We ran r²SCAN on K$_2$CdGeS$_4$ in C2 and found that its E$_{form}$ is -1.03 eV per atom.
We ran LDA on In2AlGaB2N6 in P1 (remark: doubtful: it includes the strain energy of another functional's geometry) and found that its E$_{form}$ is -0.98 eV per atom.
When PbGeO$_4$ in P2$_1$/c is calculated with LDA, the E$_{form}$ is -1.55 eV per atom.
We ran r2SCAN+D3(BJ) on Cd3Al3Sb3SO2 in Cm and found that its E$_{form}$ is -0.74 eV per atom.
We ran PET-OMat-S (machine-learned potential) on Cu2GaAlSe2S2 in P1 and found that its E$_{form}$ is -0.62 eV per atom.
When SrLa2HfO6 in R-3 is calculated with SevenNet-l3i5 (machine-learned potential), the E$_{form}$ is -3.34 eV per atom.
We ran PBEsol on Sc4YN5 in I4/m and found that its E$_{form}$ is -2.01 eV per atom.
When BaPtAuGe$_2$ in I$\bar{4}$m2 is calculated with PBEsol, the E$_{form}$ is -0.60 eV per atom.
When ZrCu$_2$Ga$_2$ in I4/mmm is calculated with PBEsol, the E$_{form}$ is -0.35 eV per atom.
We ran vdW-DF3-opt2 on Sn$_2$ZrS$_4$Te$_2$ in P3m1 and found that its E$_{form}$ is -0.68 eV per atom.
When Ra$_3$SrSe$_4$ in Cmmm is calculated with r²SCAN, the E$_{form}$ is -2.25 eV per atom.
When CdZn$_2$S$_2$Se in P3m1 is calculated with PET-MAD-S 1.6 (machine-learned potential), the E$_{form}$ is -0.89 eV per atom.
When Sc$_3$PtO in Pm$\bar{3}$m is calculated with SCAN, the E$_{form}$ is -1.99 eV per atom.
When HgZn$_3$STe$_3$ in P3m1 is calculated with MS-B86bl, the E$_{form}$ is -0.36 eV per atom.
When LaGeS in P4/nmm is calculated with optB88-vdW, the E$_{form}$ is -1.56 eV per atom.
We ran HSE06 on Sr2RhGa in R3m and found that its E$_{form}$ is -0.54 eV per atom.
When PtPd$_2$In in P4/mmm is calculated with LDA, the E$_{form}$ is -0.43 eV per atom.
We ran AM05 on RuNi$_3$ in I4/mmm and found that its E$_{form}$ is 0.09 eV per atom.
When pyrophanite (manganese metatitanate) is calculated with PBEsol, the E$_{form}$ is -2.45 eV per atom. When it is measured, the formation enthalpy is -1360.1 kJ/mol (pyrophanite, 298.15 K).
We ran PET-MAD-S 1.6 (machine-learned potential) on Ag$_2$In$_2$Zr$_2$Te$_5$Se in Pm and found that its E$_{form}$ is -0.68 eV per atom.
When Mo2WTiSi4 in Pmm2 is calculated with rVV10 (remark: doubtful: it includes the strain energy of another functional's geometry), the E$_{form}$ is -0.15 eV per atom.
We ran r2SCAN+SOC on BeMg$_2$Zn$_2$Te$_5$ in R3m (remark: doubtful: it includes the strain energy of another functional's geometry) and found that its E$_{form}$ is -0.69 eV per atom.
We ran r2SCAN+D3(BJ) on Rb$_2$ZnSe$_2$ in Ibam and found that its E$_{form}$ is -1.23 eV per atom.
We ran PET-OMat-S (machine-learned potential) on BaSrI$_2$Br$_2$ in Pmn2$_1$ and found that its E$_{form}$ is -2.11 eV per atom.